Computed values

## CH2CH2CHC(ads) on Ru(0001)
rev-vdW-DF2 results
net Bader charge of the adsorbate: -0.74 e
work function shift on adsorption at 1 adsorbate per 1.02 nm²: -0.52 eV
top harmonic vibrational frequency of the adsorbed species: 3014 cm^-1